DFT results

Compound  Space group  Functional  Result
Cs₂TlGa₃F₁₂  R3̄m  r2SCAN shifted to the HSE06 gap  refractive index n (λ → ∞) 1.54; high-frequency dielectric constant 2.37; refractive index at 589 nm 1.55; long-wavelength birefringence 0.015; birefringence at 589 nm 0.016; V_d 58
monoclinic LuAM  -  r2SCAN meta-GGA  mean Lu Bader volume 12.0 Å^3; mean Al Bader volume 3.6 Å^3; mean O Bader volume 15.2 Å^3
CoFeAlSe₄  P4₁22  r2SCAN meta-GGA  separation of the two highest valence bands in the VBM spin channel 0.00 eV
C6H6N4Ni  Pbcn  r2SCAN+rVV10  ΔE_hull 160 meV per atom; cohesive energy (E_coh) 4.99 eV/atom; crystallographic density D_x 1.96 g/cc
Cs3Mo2Br9  P63/mmc  HSE06 hybrid DFT  calculated energy band gap 3.3 eV
Tl₂CdCl₂F₂  I4/mmm  r2SCAN meta-GGA  calculated energy band gap 3.2 eV
beta-cobalt tetraborate  -  r2SCAN+U  B/G 1.73; speed of longitudinal sound waves 10.3 km s⁻¹; S-wave velocity V_S 5.88 km s⁻¹; average sound speed v_avg 6.54 km s⁻¹; Debye temperature (Θ_D) 991 K; κ_ph,min 3.2 W/mK
GaSb₄F₁₃  I4̄  r2SCAN + spin-orbit coupling  VB spin splitting 0.00 meV; energy separation of the spin-split conduction bands 0.00 meV; conduction-band spin-splitting constant α 0.11 eV Å
BaSnS₂  Pmc2₁  r2SCAN+rVV10 shifted to the HSE06 gap  real part of the refractive index for E ∥ a at 589 nm 3.55; refractive index at 589 nm for light polarized along b 2.73; refractive index at 589 nm for light polarized along c 2.85
Ca₃Fe₂N₄  Imm2  r2SCAN meta-GGA  Fe–N nearest-neighbor distance 1.72 Å; Ca–N nearest-neighbor distance 2.40 Å
NiTi(PO₄)₂  R3  r2SCAN+U  ΔE_hull 23 meV per atom; crystallographic density D_x 3.44 g/cc
GdCu6  Pnma  r2SCAN meta-GGA  5d orbital population per Gd atom (occupied states) 2.5; centroid of the occupied Gd 5d PDOS (E_F = 0) -2.83 eV; 4f orbital population per Gd atom (occupied states) 7.1; centroid of the occupied Gd 4f PDOS (E_F = 0) -5.25 eV; 3d orbital population per Cu atom (occupied states) 9.8; centroid of the occupied Cu 3d PDOS (E_F = 0) -3.09 eV
BaSrMg2Ge2  P4mm  r2SCAN meta-GGA  elastic shear modulus 28.2 GPa; elastic modulus (E) 68.1 GPa; Poisson's ratio (μ) 0.21; crystallographic density D_x 4.20 g/cc; modulus of hydrostatic compression 38.6 GPa; universal anisotropy 0.41
CrPd₃Au₁₂  P4/mmm  r2SCAN meta-GGA  cell volume per atom 17 Å³/atom
C₁₄H₁₆MgN₂O₁₂  P1̄  r2SCAN+rVV10 shifted to the HSE06 gap  refractive index n (λ → ∞) 1.73; high-frequency dielectric constant 3.00; refractive index at 589 nm 1.78; long-wavelength birefringence 0.281; birefringence at 589 nm 0.325; V_d 20
RbZnCrCl₆  P312  r2SCAN+U+rVV10  ΔE_hull 37 meV per atom; crystallographic density D_x 2.82 g/cc